Simulation summary

formula; symmetry; functional; result
InLiSeS(010) surface; Pmc2_1; r²SCAN; "ionisation potential from a semi-local functional 6.12 eV; semilocal EA 3.92 eV"
FePrGe2O7; P2_1/c; r2SCAN+U; "density ρ 5.37 g/cm³; energy above the lowest-energy combination of other phases -3 meV atom⁻¹"
CdLaLiTeO6; Pc; HSEsol; V/N 11.9 Å3/atom
TlZr4C2; P6_3/mmc; r²SCAN; E_form -0.74 eV per atom